Calculated properties

| formula | symmetry | case | theory | remark | result |
|---|---|---|---|---|---|
| MoCl5 adsorbed on Mo(110) precovered with 10.7 Si per nm² | - | 1.12 nm² cell | RPBE//rev-vdW-DF2 | the same calculation in rev-vdW-DF2 missed its lab check on clean surfaces; an adsorbed state may be short-lived; it may split as it lands | adsorption energy ΔE_ads (exothermic negative) -1.26 eV; coverage-induced change in adsorption energy from the clean surface (positive if weaker) 2.83 eV |
| CH3C(O)CHCHCHCH(ads) → CH3C(O)CHCHCHC(ads) + H(ads) on the Rh(211) surface | - | - | r2SCAN+rVV10//rev-vdW-DF2 | the same calculation in rev-vdW-DF2 missed its lab check; the slab's lower magnetic state isn't used | E_a from the adsorbed reactant 0.16 eV |
| O vacancy filled by one H in amorphous In-Ga-Zn oxide, In:Ga:Zn atomic ratio 2:3:1 | - | mean of the values at the individual sites | HSE | a learned potential made the glass; not checked against measurements | ΔE_fill per H from H2 gas, empty vacancy q = 0, filled vacancy q = +1, E_F at CBM (negative = energetically favourable) -0.22 eV; ΔE_fill per H from H2 gas, empty vacancy q = +2, filled vacancy q = +1, E_F at CBM (negative = energetically favourable) -0.39 eV |
| the gas-phase ion-pair formation e⁻ + YCl2(NCO) → YCl2⁺ + NCO⁻ + e⁻ | - | - | CCSD(T)//ωB97X-D3(BJ) | not checked against measurements | thermochemical threshold E_th(0 K) 8.42 eV |
| RuAl | Pm-3m | Zn replacing Al | RPBE + defect scattering theory | not checked against measurements | specific residual resistivity (dilute limit) 1.68 μΩ cm per at.% |
| RuCp2 adsorbed on hydroxylated α-Al2O3(0001), with 15.3 bridging OH per nm² | - | molecularly adsorbed at 0.73 per nm² | RPA@PBEsol//r2SCAN+rVV10 | not checked against measurements | adsorbate binding energy E_b (more negative = stronger binding) -0.59 eV |
| Si-I | - | Ge–N complex (Ge_Si–N_i), charge 0, spin 1/2, about Cs symmetry, nucleus: Si with 4 Si at 2.36 to 2.45 Å, 5.67 Å from the atom with the most spin | DD-PBE0 on HSE06 geometries | the isotropic part lacks core polarization | Fermi-contact hyperfine coupling a for silicon-29 -83.4 MHz; anisotropic HF interaction constant b for ²⁹Si (defined by A∥ = a + 2b) -6.09 MHz |
| polar orthorhombic (Pca21) HfO2 | - | lattice-matched to the polar phase's (111) plane under +2% biaxial strain, in its own preferred orientation by energy | r2SCAN+rVV10 | not checked against measurements | shortest lattice parameter of the pseudocubic cell 5.060 Å; b_pc (a_pc ≤ b_pc ≤ c_pc) 5.076 Å; length of the longest pseudocubic cell edge 5.281 Å |
| F-doped silicon oxide (SiOF) with 7 at.% F (amorphous Si36F8O68 model) | - | one HF molecule | transition-state theory on r2SCAN on r2SCAN+rVV10 geometries | not checked against measurements; the glass is a bond-switching model; uncertain by an order of magnitude or more; a real film may be far more permeable; in some cells the gas only turns or shifts at the saddle | common logarithm of the infinite-dilution permeability in mol m⁻¹ s⁻¹ Pa⁻¹ at T = 200 °C (median of 5 supercells) -15.6; common logarithm of the infinite-dilution permeability in mol m⁻¹ s⁻¹ Pa⁻¹ at T = 400 °C (median of 5 supercells) -15.4; common logarithm of the infinite-dilution permeability in mol m⁻¹ s⁻¹ Pa⁻¹ at T = 900 °C (median of 5 supercells) -15.0 |
| amorphous InGaZnO4 quenched at 3 K/ps | - | O atom (bonded to 1 Ga and 2 Zn; to 1 In, 1 Ga and 2 Zn without the defect; 3.84 Å from the defect) at interstitial H (charge -1; as a hydroxyl; nearest metals Ga at 2.3 Å, Ga at 2.5 Å, In at 2.7 Å, In at 2.9 Å and Ga at 2.9 Å) | r²SCAN | such values missed their lab check; a learned potential made the glass; it may ionize in a larger cell; metals trap two of the electrons, and in HSE06 such forms are almost never as stable as charge +1; includes a lasting rearrangement of the glass | ¹⁷O quadrupole coupling constant (C_Q) 5.18 MHz; η (EFG) 0.85 |
| gas-phase reaction SiH2Cl2 → SiH2Cl + Cl | - | - | a collision-limit estimate on PBE0-D3(BJ) | not checked against measurements | common logarithm of an upper bound on the high-pressure-limit rate constant in s⁻¹ at 200 °C -32.5; common logarithm of an upper bound on the high-pressure-limit rate constant in s⁻¹ at 300 °C -23.9; common logarithm of an upper bound on the high-pressure-limit rate constant in s⁻¹ at 400 °C -17.8 |
| LiLuSn | P63mc | after r2SCAN structural relaxation | HSE06 + Boltzmann transport with a constant mean free path | not checked against measurements; this method found a gap on its coarse mesh, which may be false | transverse ordinary magnetoresistance Δρ/ρ_0 (three-axis mean, B × mean free path = 100 T·nm) 13 %; transverse ordinary magnetoresistance Δρ/ρ_0 (three-axis mean, B × mean free path = 1000 T·nm) 290 %; longitudinal orbital MR ratio [ρ(B) − ρ(0)]/ρ(0) at Bℓ = 100 T nm, three-axis mean 5.7 %; longitudinal orbital MR ratio [ρ(B) − ρ(0)]/ρ(0) at Bℓ = 1000 T nm, three-axis mean 56 % |
| an adatom of O on free-standing monolayer WSi2N4 | - | - | rev-vdW-DF2 | not checked against measurements | defect formation energy in the neutral charge state, with the chemical potential set by O2 gas 0.27 eV |
| alpha-quartz SiO2 | - | Nb replacing Si, total magnetic moment 0 μB for q = +1 and 1 μB for q = 0 | DD-r2SCAN | such values missed their lab check | 0 K emission peak width (FWHM) for capture of a VBM hole by the 0 charge state 0.67 eV |
| ordered Hf0.5Zr0.5O2 | Pc | N replacing O, polar orthorhombic phase, Hf and Zr in alternate (001) planes, charge +1, at a 3-fold site of O, C1 symmetry, local vibrational mode: the only one | PBEsol at r2SCAN's lattice | its lab check passed, but had no case like this; may lie within the host's longitudinal optical band | harmonic frequency 804 cm-1 |
| gas-phase ligand-exchange reaction TiF4 + AlCl3 → TiClF3 + AlCl2F | - | - | collision-limit rate theory on CCSD(T)//ωB97X-D3(BJ) | not checked against measurements; no saddle was found, and the real rate may be far lower | log10 of the upper-bound bimolecular rate constant in cm³/(molecule·s) at 100 °C (high-pressure limit) -9.6; log10 of the upper-bound bimolecular rate constant in cm³/(molecule·s) at 200 °C (high-pressure limit) -9.5; log10 of the upper-bound bimolecular rate constant in cm³/(molecule·s) at 300 °C (high-pressure limit) -9.5; log10 of the upper-bound bimolecular rate constant in cm³/(molecule·s) at 400 °C (high-pressure limit) -9.5 |
| wurtzite AlN with Mg on 16.7% of the cation sites and Si on 16.7% of the cation sites | - | stress-free, one quasi-random Al32Mg8Si8N48 cell | r2SCAN+rVV10 | - | mean Bader charge on Al atoms 2.50 e; mean Bader charge on Mg atoms 1.70 e; mean Bader charge on Si atoms 3.15 e; mean Bader charge on N atoms -2.47 e |
| Y on Hf's site near the interface of monoclinic HfO2(001) on amorphous SiO2 | - | 0.9 Å into the monoclinic HfO2 from interface 2, at a site bonded to 7 O | HSE | one site in one model; this method missed its lab check; includes rebonding | configuration-coordinate difference ΔQ between the +1 and -1 charge states 11.1 amu^½ Å |
| amorphous Si3N4 (4.3 NH2 and 4.3 NH per nm²) relative to amorphous SiO2 (4.1 OH per nm²) | - | initial uptake of HfCl4 after the inhibitor acetylacetone (enol) (100 Pa; a full layer wherever it stays), precursor partial pressure 10 Pa | transition-state theory on optB88-vdW//r2SCAN+rVV10 (no better than guessing on published processes) | r2SCAN+rVV10 missed its lab check on sticking probabilities; first steps on ideal surfaces, not a film's selectivity; one patch of a glass that a learned potential made; the slab has a lower form; this approach missed its lab check on selectivity; uptake on Si3N4 may be too high | log10 of the ratio of the uptake rate on Si3N4 to that on SiO2 at 250 °C -21.2; log10 of the ratio of the uptake rate on Si3N4 to that on SiO2 at 350 °C -18.7 |
| zinc blende GaN with Sc on 41.7% of the cation sites | - | stress-free, one quasi-random Ga28Sc20N48 cell | HSE06 on r2SCAN+rVV10 geometries | not checked against measurements | VBO vs. wurtzite phase, anion-site alignment -0.20 eV; conduction band minimum relative to that of the wurtzite phase, anion-aligned -0.27 eV |
| stack of MoS2, WS2 and WS2 (bottom to top) in AbA BaB CbC stacking | - | stacking notation starts at the bottom, capitals mark anions, common in-plane lattice imposed on the layers | HSE06-D3(BJ) on r2SCAN+rVV10 geometries | not checked against measurements | potential step ΔV (upper minus lower vacuum) 72.5 mV; 2D electric polarization along the upward surface normal 0.642 pC/m |
| gaseous NbO | - | name: niobium monoxide | r2SCAN-D4//ωB97X-D3(BJ) | not checked against measurements | vertical IE 7.48 eV; vertical electron affinity 0.84 eV; EA_adiab 0.87 eV; negative-ion vertical detachment energy 0.87 eV |
| BHCl2(ads) → BCl2(ads) + H(ads) on the W(110) surface | - | - | RPBE//rev-vdW-DF2 | not checked against measurements | reaction energy with each species adsorbed separately 0.12 eV |
| β-ZrF4(-111) surface | - | reaction Zr* + 4 F* + Sn(acac)2(g) → Zr vacancy + ZrF3(acac)(g) + SnF(acac)(g) at a top Zr atom (originally bonded to 6 F), periodic surface cell, 1.80 nm² in area | ωB97M-V//r2SCAN+rVV10 | r2SCAN+rVV10 missed its lab check on which materials etch | net reaction energy per atom removed 2.29 eV |
| CaPtGe | Pnma | r2SCAN-relaxed structure, b < a < c | LAK + Boltzmann transport with a constant mean free path | the same calculation in r2SCAN missed its lab check | effective carrier density derived from the magnitude of the averaged Hall coefficient at 295 K 11.7 ×10²² cm⁻³; Hall mobility μ_H at 295 K per nanometer of mean free path 0.304 cm2/V·s |
| TiSi2 | Cmcm | migration of a lattice Ti atom into a neighboring V_Ti site, jump vector (0, -0.21, 0.5) in fractional coordinates, jump length 3.31 Å | PBEsol + a wind-force scattering model | the same calculation in r2SCAN missed its lab check; its sign is often wrong in transition metals | wind effective charge–resistivity product K for current along the hop direction (negative if the atom is pushed with the electrons) 291 μΩ cm |
| reaction Ir(hfac)(CO)2* + O* → Ir(CF3C(O)CC(CF3)O)(CO)2* + OH* on Ir(211) | - | hfac: hexafluoroacetylacetonate | harmonic transition-state theory on r2SCAN+rVV10//rev-vdW-DF2 | the same calculation in rev-vdW-DF2 missed its lab check on barriers | log10 of the forward rate coefficient in s⁻¹ per surface site at 200 °C, for unit coverages of the reactants -10.3; log10 of the forward rate coefficient in s⁻¹ per surface site at 300 °C, for unit coverages of the reactants -6.2; log10 of the forward rate coefficient in s⁻¹ per surface site at 400 °C, for unit coverages of the reactants -3.3; log10 of the site-normalized backward rate constant in s⁻¹ at unit coverages, 300 °C -5.0 |
| polar orthorhombic (Pca21) Hf0.5Zr0.5O2 with Gd on 6.25% of the cation sites, Si on 3.12% of the cation sites and compensating vacancies on 1.56% of the O sites | - | stress-free, one quasi-random Zr15Hf14Gd2SiO63 cell, lowest unconstrained path found for polarization reversal in 32 formula units | LDA | not checked against measurements | polarization reversal barrier 22.8 meV per formula unit |
| wurtzite GaN with charge-compensating vacancies on 4.17% of cation sites and 4.17% of N sites | - | variable-cell relaxation to zero stress, Ga46N46 supercell | r2SCAN+rVV10 | not checked against measurements | electromechanical coupling coefficient k_t² 1.0 % |
| gas-phase dissociative electron attachment e⁻ + Si(vinyl)Cl2 → Si(vinyl)Cl + Cl⁻ | - | - | B2GP-PLYP-D3(BJ)//ωB97X-D3(BJ) | not checked against measurements | thermochemical threshold E_th(0 K) -0.28 eV |
| a-ZrO2 | - | one Ne atom, at one supercell's bottleneck, ringed by 4 Zr and 4 O atoms and centred 1.53 Å from the nearest atom of the empty host, with a closest Ne–O contact of 2.11 Å | transition-state theory on r2SCAN+rVV10 | not checked against measurements; a learned potential made the glass; uncertain by an order of magnitude or more; a real film may be far more permeable | log10 P at 25 °C for that cell (dilute-gas permeability P in mol/(m·s·Pa)) -64.7; log10 P at 200 °C for that cell (dilute-gas permeability P in mol/(m·s·Pa)) -45.9; log10 P at 400 °C for that cell (dilute-gas permeability P in mol/(m·s·Pa)) -36.4 |
| O vacancy with added N near the amorphous Al2O3/amorphous InGa3Zn2O8 interface | - | 0.3 Å deep in a-InGa3Zn2O8, measured from interface 1 | r²SCAN | one site in one model; the glass itself may hold the carrier; includes a wider rearrangement of the stack; the same calculation in HSE06 missed its lab check | (+2/0) charge transition level above the VBM of amorphous InGa3Zn2O8 1.17 eV |